Computed values

When the band of the rock of CH2 bonded to C and N (mixed with the rock of CH3 bonded to C; one mode per cell) at the reacting site before the step O-Hf(NEtMe)(OH)2* + H2O → O-Hf(OH)3* + HNEtMe (earlier: Hf(NEtMe)4 binds at O-H and loses NEtMe as HNEtMe, then H2O replaces the grafted group's NEtMe with OH, releasing HNEtMe (twice)) on α-cristobalite SiO$_{2}$(101) with a single-silanol density of 4.9 nm⁻² (1.6 nm² cell) is calculated with PBEsol (remark: not checked against measurements; rough, from few k-points), the infrared band strength per cell, summed over the two in-plane axes is 4.7 km/mol.